DFT results

Compound & Symmetry & Case & Functional & Result \\
\hline
Ru & P6$_{3}$/mmc & H-N interstitial pair, 96-site supercell, 4.72 Å apart, sharing no host neighbours, H beside 6 Ru, N beside 6 Ru & DFT-r2SCAN & change in relaxation volume upon pair formation 0.0 Å^3; maximum host-atom displacement 0.13 Å; Bader charge on H -0.20 e; d$_{min}$(H-Ru) 1.91 Å; Bader charge on N -1.09 e; d$_{min}$(N-Ru) 2.00 Å \\
Cu & Fm$\bar{3}$m & pair of substitutional Ta and F atoms on the Cu sublattice, 108-site supercell, 4.18 Å apart, on lattice sites 3.57 Å apart, sharing no host neighbours & DFT-r2SCAN & change in relaxation volume upon pair formation 0.9 Å^3; maximum host-atom displacement 0.07 Å; Bader charge on Ta 1.15 e; d$_{min}$(Ta-Cu) 2.58 Å; distance of the tantalum atom from its nominal lattice position 0.01 Å; Bader charge on F -0.75 e \\
Mo & Im$\bar{3}$m & pair of substitutional Cu and S atoms on the Mo sublattice, 108-site supercell, 2.96 Å apart, on lattice sites 2.73 Å apart, sharing no host neighbours & DFT-r2SCAN & change in relaxation volume upon pair formation 0.5 Å^3; maximum host-atom displacement 0.06 Å; Bader charge on Cu -0.36 e; d$_{min}$(Cu-Mo) 2.74 Å; distance of the copper atom from its nominal lattice position 0.02 Å; Bader charge on S -1.03 e \\
NiSi & Pnma & defect pair of arsenic and off-center fluorine, each replacing one silicon atom,, MnP type structure, 96-site supercell, 2.76 Å apart, on lattice sites 3.16 Å apart, sharing 2 host neighbours, F beside 3 Ni & DFT-r2SCAN & change in relaxation volume upon pair formation -0.6 Å^3; maximum host-atom displacement 0.13 Å; Bader charge on As -0.10 e; d$_{min}$(As-Ni) 2.28 Å; distance of the arsenic atom from its nominal lattice position 0.03 Å; Bader charge on F -0.75 e \\